Simulation summary

According to PET-OMat-S (machine-learned potential), Mn3Ni5 (space group Cmmm) (uniaxial [010] strain of -1%) has an E(ε) − E(0) of 0.471 meV per atom and a σ (uniaxial, tension positive) of -1.218 GPa.